Simulation summary

Formula & Space group & Functional & Remark & Energy of mixing from W and In in the Im-3m structure [meV/atom] \\
\hline
In$_{3}$W & Fm$\bar{3}$m & PW91 & doubtful: the cell and its end members may not have kept one structure & 894.3 \\